Computed values

r2SCAN0 run on Sc₂SiGeO₇ in Imma finished: calculated band gap = 6.52 eV
HISS+SOC run on Ba₄Sr₃Ca₂ in C2/m, (110) surface, film thickness 12.5 Å finished: calculated band gap = 0.00 eV
r²SCAN run on Sr₂AgPdNi₇Au in P6̄m2 finished: calculated band gap = 0.00 eV
HSE run on YNi2CuGa4 in R-3m, (11-20) surface, 8.1 Å film finished: calculated band gap = 0.00 eV